Calculated properties

Crystal  Space group  Case  Method  Result
Si4C  C2  P substituting for Si (PSi) (site 4 of 5), 1/32 substitution  r2SCAN  substitutional energy 1.14 eV
Ru3CoNi2Al6  Amm2  Au substituting for Ru (next to 8 Al, 2 Co, 1 Ni and 3 Ru), 1 in 6  HSE06  D(E) averaged from about 0.4 eV below to about 0.4 eV above E_F 0.202 states/eV per atom